Simulation summary

Calculations on the reaction Mo(NMe2)4 → C8H23MoN4* + H* (by C-H scission; Mo(NMe2)4 = tetrakis(dimethylamido)molybdenum) at a full inhibitor layer of acetylacetone (enol) (bound by Hacac → C5H7O2* + ½ H2; 3.3 per nm²), less one molecule per cell, on clean (110) facet of Mo (1.54 nm² cell) with rev-vdW-DF2//r²SCAN+rVV10 (remark: not checked against measurements) yield a reaction energy from the separated reactants to the adsorbed products of -0.78 eV. With DFT-HSE06, we obtain for the C(Se) defect in gamma-InSe (R3m) (on the 3a site with 3 In neighbours at a mean 2.65 Å) a 0–0 transition energy for electron capture starting from charge state 0 of 0.90 eV, an E_rel (e⁻ capture at q = 0) of 0.11 eV, a luminescence band maximum for radiative capture of an electron by the defect with charge 0 of 0.79 eV and an emission linewidth at 300 K for electron capture by the 0 charge state of 0.18 eV. With scalar-relativistic r²SCAN, we obtain for an isolated pair of neutral Mn and Y atoms (lowest electronic state found, spin-unrestricted) a net number of unpaired electrons at 0.8 Å of 0.00, a net number of unpaired electrons at 0.9 Å of 0.00, a net number of unpaired electrons at 1 Å of 0.00, a net number of unpaired electrons at 1.1 Å of 0.00, a net number of unpaired electrons at 1.2 Å of 0.00 and a net number of unpaired electrons at 1.3 Å of 0.00. Calculations on one Kr atom in amorphous SiO2 network (at one cell's bottleneck, in a ring of 8 Si and 8 O atoms, centred 2.05 Å from the nearest atom of the undisturbed glass, closest contact Kr to O 2.69 Å) with rev-vdW-DF2 on r²SCAN+rVV10 geometries (remark: not checked against measurements; a learned potential made the glass) yield an Ea for permeation (highest transition state on the easiest route through the glass vs. the free gas) of 1.73 eV and an Ea for diffusion (highest transition state on the easiest route through the glass vs. the most stable site) of 2.00 eV. Calculations on substitutional defect Ge_Se in an unsupported 2H-WSe2 sheet one monolayer thick with r²SCAN+rVV10 + spin-orbit coupling (remark: such values missed their lab check) yield an ε(1-/2-) − Ev of 1.71 eV, an Ec − ε(1-/2-) of -0.30 eV and a vacuum-aligned ε(-1/-2) of -3.38 eV. With DFT-r2SCAN, we obtain for an O atom (bonded to 2 Ga and 1 Zn; 2.74 Å from the defect) at an O vacancy (charge 0; the missing O was bonded to 1 Ga and 2 Zn; nearest metals Ga at 1.6 Å, Zn at 1.7 Å, Zn at 2.1 Å, Zn at 2.9 Å and Ga at 3.0 Å) in amorphous InGaZnO4 of low density (5.24 g/cm³) (remark: such values missed their lab check; a learned potential made the glass; includes a lasting rearrangement of the glass) an electric quadrupole coupling constant C_Q of the O-17 nucleus of 5.48 MHz and a quadrupole asymmetry parameter η of 0.78. With rev-vdW-DF2, we obtain for the band of the antisymmetric Mo-O stretch of O bonded to Mo (one mode per cell) at the reacting site after the step Ge-H* + MoO2Cl2 → Ge-MoO2Cl* + HCl on H–Ge(100)(2×1) with one Ge–H bond per dimer atom (1.3 nm² cell) (remark: not checked against measurements; the product may have lower forms) an IR intensity per cell from the dynamic dipole normal to the surface of 6.0 km/mol. Calculations on the reaction [C6H5N]H* + Ru(EtCp)2 → [C6H5N]Ru(EtCp)* + EtCpH (Ru(EtCp)2 = bis(ethylcyclopentadienyl)ruthenium) at a full inhibitor layer of aniline (bound by aniline → C6H6N* + ½ H2; 3.4 per nm²) on bare WC(0001), ending in W (0.88 nm² cell, gas at 10 Pa) with transition-state theory on optB88-vdW//r²SCAN+rVV10 (remark: not checked against measurements; crowded by its periodic images; the product can fall back, so it assumes a further step that takes 1 s; with estimated vibrations) yield a log₁₀ of the net reaction rate per surface site (s⁻¹) at 150 °C, side reactions ignored of -11.9, a log₁₀ of the net reaction rate per surface site (s⁻¹) at 250 °C, side reactions ignored of -12.1 and a log₁₀ of the net reaction rate per surface site (s⁻¹) at 350 °C, side reactions ignored of -12.0. With r²SCAN+rVV10, we obtain for the reaction SiHCl(g) → SiHCl* (addition to dangling bonds; the Si atom bridges the two sites) at the two atoms of one dimer (bare Si and bare Si) on otherwise H-covered Si(001)-2×1 (2.36 nm² cell) a zero-point vibrational contribution to the energy of reaction, with the separated reactants as the zero of energy and the product as the final state of 0.11 eV. With rev-vdW-DF2//r²SCAN+rVV10, we obtain for an inhibitor layer of hexanethiol (bound by HexSH → C6H13S* + ½ H2) on bare TiN(100) surface (1.78 nm² cell) (remark: r2SCAN+rVV10 missed its lab check on layers' densities and losses) a differential adsorption reaction energy per molecule, 3.9 → 4.5 molecules/nm² (negative = exothermic) of -1.04 eV, a differential adsorption reaction energy per molecule, 4.5 → 5 molecules/nm² (negative = exothermic) of -1.73 eV and a differential adsorption reaction energy per molecule, 5 → 5.6 molecules/nm² (negative = exothermic) of -1.43 eV. With DFT-HSE06, we obtain for F on C's site in 4H-SiC (P63mc) (4H polytype, charge 0, spin 1/2, on the quasi-cubic site of C, about Cs symmetry, nucleus: Si with 4 C at 1.87 to 1.89 Å, 3.33 Å from the atom with the most spin) a Voronoi atomic spin population ρ of 0.020 electrons, a s-orbital spin population in the atom's PAW sphere of 0.005 electrons and a spin-up minus spin-down p occupation in the atom's PAW sphere of 0.011 electrons. Calculations on a free-standing (0001) film of 6 cation layers cut from α (corundum, R-3c) Ga2O3 (indexed on a 5.0 × 5.0 × 13.4 Å cell, with 1 HF taken up on each face per 22 Å² cell) with PBEsol on r²SCAN+rVV10 geometries (remark: not checked against measurements) yield a surface energy per unit area (mean of both faces, relative to the crystal and free HF at 0 K) of 0.12 J/m^2, an energy relative to the bulk β (C2/m) phase and free HF at 0 K of 51.7 meV per cation, an energy of the crystal that it was cut from relative to the bulk β (C2/m) phase of 24.7 meV per cation and an energy of adsorption on the initially bare film, per HF (negative when energetically favoured) of -1.331 eV. Calculations on the EI fragmentation of gaseous La(OH) to La⁺ (La(OH) + e⁻ → La⁺ + OH + 2e⁻) with B2GP-PLYP-D3(BJ)//ωB97X-D3(BJ) (remark: not checked against measurements; an atom's spin-orbit lowering may be too small) yield a thermodynamic threshold (T = 0 K) of 10.99 eV. With HSE06-D3//r²SCAN+rVV10, we obtain for aniline adsorbed on hydroxylated monoclinic HfO2(-111), with 2.3 terminal OH and 2.3 bridging OH per nm² (coverage 0.76 per nm², intact) (remark: not checked against measurements) an adsorption energy E_ads (negative = exothermic) of -1.76 eV. Calculations on an In atom (with a share of the trapped electrons; neighbours O at 2.06, 2.21 and 2.24 Å; nearest metal In at 2.84 Å; 4.22 Å from the defect) at interstitial H (charge -1; as a hydroxyl; nearest metals Zn at 2.4 Å, In at 2.6 Å, In at 2.6 Å, In at 3.0 Å and In at 3.0 Å) in a-InGaZnO (In:Ga:Zn = 4:2:3) with HSE06 on r²SCAN geometries (remark: such values missed their lab check, which had only other elements; a learned potential made the glass; it may ionize in a larger cell; metals trap two of the electrons, and in HSE06 such forms are almost never as stable as charge +1; includes a lasting rearrangement of the glass) yield an indium-115 quadrupolar coupling C_Q of -411 MHz and a quadrupole asymmetry parameter η of 0.68. With RPBE//rev-vdW-DF2, we obtain for the reaction ScCp3* → Sc(cyclo[CCHCHCHCH])Cp2* + H* on Al/Sc-terminated Al3Sc(111) (remark: a lower path, on which other bonds change too, may exist) an activation energy from the adsorbed reactant of 1.16 eV and a transition-state energy relative to the gas-phase reactant of 0.93 eV. Calculations on gaseous RhCp(NH3)⁻ (doublet, rearranged, anion of: ammine(cyclopentadienyl)rhodium) with ωB97X-D3(BJ) (remark: the ion is at best metastable) yield a minimum internuclear distance r_min(Rh–C) of 2.240 Å and a Rh–N distance of 2.134 Å. Calculations on the F dopant at the O site of amorphous In-Ga-O with cation ratio In:Ga = 1:1 (charge -1, as a fluoride ion, with two electrons trapped near it, with F bonded to Ga at 1.92 Å, In at 2.19 Å) with DFT-r2SCAN (remark: a learned potential made the glass; the ion has left its site, so it's more like an interstitial near a neutral vacancy) yield a highest harmonic vibrational frequency of the defect atoms (host fixed) of 468 cm^-1 and a net Bader charge of that fluorine atom of -0.81 e. With ωB97M-V/SMD//B3LYP-D4 with 12 explicit outer waters and a learned potential's vibrations, we obtain for the aqueous conversion of [Cu(C4H4O6)(H2O)2]⁻ (seesaw, singlet, ligand bound by 2 alcohol OH, protonated at coordinated alcohol O ×2) to [Cu(C4H4O6)(H2O)2]⁻ (trigonal planar, singlet, ligand bound by 1 carboxyl O, protonated at alcohol O ×2) (ligand, in any protonation state: L-tartrate) (remark: not checked against measurements; unsure by about 10 kJ/mol) a standard Gibbs free energy change at 25 °C of 3.0 kJ/mol. With rev-vdW-DF2 on r²SCAN+rVV10 geometries, we obtain for one manganese atom on an unsupported 1T-phase HfS2 monolayer with one sulfur vacancy on the upper side (remark: the same calculation in r2SCAN+rVV10 missed its lab check) an E_ads at the most favorable site, referenced to the isolated atom, positive for binding of 3.04 eV, a saddle-point energy for permeation relative to the free atom of -0.85 eV, a lowest-energy-site energy with respect to an adatom on the pristine monolayer of -0.48 eV and an energy at the top of the pass-through path measured from the adatom state on the pristine monolayer of 1.71 eV. With r²SCAN with HSE06 band edges, we obtain for Ir on Zr's site in ZrO2 (P42/nmc) (in the growth that favours it most, with chemical potentials relative to the elements of -0.66 eV for Ir and -8.96 eV for Zr) (remark: not checked against measurements) an E_form at the VBM (q = +6) of -6.74 eV, an E_form at the VBM (q = +5) of -5.69 eV, an E_form at the VBM (q = +4) of -4.37 eV, an E_form at the VBM (q = +3) of -3.09 eV, an E_form at the VBM (q = +2) of -2.07 eV and an E_form at the VBM (q = +1) of -0.24 eV. With DFT-r2SCAN, we obtain for a freestanding 0.77-nm-diameter nanowire oriented along the [001] direction of WSi2 (I4/mmm) (27 atoms per repeat, as W9Si18) (remark: magnetic here, unlike the bulk, perhaps spuriously; not relaxed again in its lowest spin state) an average relaxation-induced bond strain with respect to the ideal as-cut geometry of -1.3 % and a maximum internuclear distance across the wire of 6.3 Å. Calculations on an isolated neutral Ca–Xe atom pair (lowest electronic state found) with scalar-relativistic r²SCAN yield an energy of the highest occupied orbital at an internuclear distance of 0.25 Å of -4.75 eV, an energy of the highest occupied orbital at an internuclear distance of 0.3 Å of -4.57 eV, an energy of the highest occupied orbital at an internuclear distance of 0.35 Å of -3.79 eV, an energy of the highest occupied orbital at an internuclear distance of 0.4 Å of -4.59 eV, an energy of the highest occupied orbital at an internuclear distance of 0.45 Å of -4.50 eV and an energy of the highest occupied orbital at an internuclear distance of 0.5 Å of -5.00 eV. With scalar-relativistic r²SCAN, we obtain for an isolated neutral Na–I atom pair (lowest electronic state found, classical scattering by the repulsive part of the potential, I striking Na at rest, by laboratory energy) (remark: not checked against measurements) an elastic stopping cross section at 652 eV of 631 eV Å², an elastic stopping cross section at 1956 eV of 1130 eV Å², an elastic stopping cross section at 6520 eV of 1890 eV Å² and an elastic stopping cross section at 19560 eV of 2640 eV Å². With ωB97M-V//ωB97X-D3(BJ), we obtain for the gas-phase oxidative addition Ru(C2H5)Cp(CO) + CH4 → RuH(C2H5)(CH3)Cp(CO) (remark: this method missed its lab check on activation energies; a lower saddle may exist) an enthalpy of the singlet transition state for step 2 of 2 relative to the separated reactants at 298 K of 71.3 kJ/mol. Calculations on hcp Ru Σ7 (21-30)[0001] symmetrical tilt grain boundary with Zn impurity (most stable site, one solute atom per 0.61 nm²) with DFT-r2SCAN yield a minimum Zn-Ru distance from the solute of 2.67 Å, a Bader charge of the zinc solute of 0.39 e and an atomic volume of the Zn solute (Voronoi) of 17.0 Å³. Calculations on SiI4_ad → SiI3_ad + I_ad on IrSi (011) (Si-terminated, axes b < a < c) with rev-vdW-DF2 (remark: it probably has a faster way to split; an earlier saddle may be higher; a reactant or product has no intact minimum) yield a silicon-iodine distance in the activated complex (bond being broken) of 3.60 Å, an imaginary frequency of the transition state (magnitude, rigid slab) of 22 cm^-1 and a q_Bader(ads) at the TS of -0.65 e. With r²SCAN-D4/SMD//B3LYP-D4, we obtain for Cl⁻ attack on an Al(OH)2(H2O)-NHAl(OH)2(H2O) cluster representing AlN with Al–N bond rupture in aqueous medium (3 further explicit waters, etchant at 1 mol/L, a path on which the metal first binds the new group) (remark: this method missed its lab check; the change with temperature is unreliable; the metal has fewer neighbors than in many solids, so may react far more easily than its film; the metal may hold too few waters; ωB97M-V's barriers on metals are below measured ones; forms with a further bridge, which can be much lower, were left out) a log10(k_Eyring/s⁻¹) per bond at 80 °C with 1 mol/L etchant of 4.4. With ωB97M-V/SMD//B3LYP-D4 with 12 explicit outer waters, we obtain for aqueous complex formation ([Ni(H2O)6]^2+ + CH2N5^- = [Ni(CH2N5)(H2O)5]^+ + H2O) (ligand, in any protonation state: 5-aminotetrazolate) (remark: this method missed its lab check; the method's mean absolute error on like measurements is 1.8 log units) a log K for binding at 25 °C of 4.9 and a standard Gibbs free energy of reaction at 25 °C of -27.9 kJ/mol. With ωB97M-V//ωB97X-D3(BJ), we obtain for the gas-phase dissociation SnCl4(NCMe)⁺ → SnCl4⁺ + MeCN (NCMe: acetonitrile) (remark: not checked against measurements) a dissociation energy (T = 0 K) of 1.78 eV. Calculations on the reaction PH3(g) → PH2* + H* (dissociative adsorption; PH2 goes to the Si atom and H to the Ge atom) at two bonded surface atoms (bare Si and bare Ge) on otherwise H-terminated Si(110) (1.25 nm² cell) with transition-state theory on r²SCAN+rVV10 (remark: this method missed its lab check on barriers) yield a log10 of the rate in s⁻¹ per unoccupied site for gas-phase reactant at 1 Torr crossing the barrier at 400 °C of 4.7, a log10 of the rate in s⁻¹ per unoccupied site for gas-phase reactant at 1 Torr crossing the barrier at 600 °C of 4.2, a log10 of the rate in s⁻¹ per unoccupied site for gas-phase reactant at 1 Torr crossing the barrier at 800 °C of 3.9, a log10 of the rate in s⁻¹ per unoccupied site for gas-phase reactant at 1 Torr crossing the barrier at 1000 °C of 3.7, a log₁₀ of the first-order rate constant for reaction from the adsorbed state, in s⁻¹, at 400 °C of 7.9 and a log₁₀ of the first-order rate constant for reaction from the adsorbed state, in s⁻¹, at 600 °C of 9.0. With DFT (LDA), we obtain for a parallel bilayer of boron phosphide on MoS2 in AbA Bc stacking (sites lettered from the bottom, anions in capitals, strained to a common lattice) (remark: not checked against measurements) a van der Waals gap (distance between facing atomic planes) of 3.170 Å, an out-of-plane potential difference (top minus bottom, in vacuum) of 260.7 mV, an interlayer shear mode of rigid layers of 31.7 cm^-1 and a layer-breathing mode (LBM) frequency for rigid layers of 60.9 cm^-1.